DFT results

amorphous InGaZnO4 of low density (4.75 g/cm³), O atom (bonded to 2 In and 1 Zn; 2.62 Å from the defect) at interstitial H (charge +1; as a hydroxyl; nearest metals In at 2.6 Å, In at 2.6 Å, Ga at 2.8 Å, Zn at 3.4 Å and In at 3.5 Å) | DFT-r2SCAN (remark: such values missed their lab check; a learned potential made the glass) | ¹⁷O QCC (C_Q): 3.30 MHz | quadrupole asymmetry parameter η: 0.66